First-principles data

CuCl(110) facet, ligand transfer Cl* + HCOOH → HCOO* + HCl, which hands HCOO to a top Cu atom (originally bonded to 3 Cl), surface area of 1.60 nm² per cell; r2SCAN+rVV10 (remark: the whole slab distorted, so it may not be the real surface); Bader charge of the reacting Cl atom at the transition state -0.43 e; Bader charge of the reacting H atom at the transition state 0.42 e; Bader charge of the reacting O atom at the transition state -1.25 e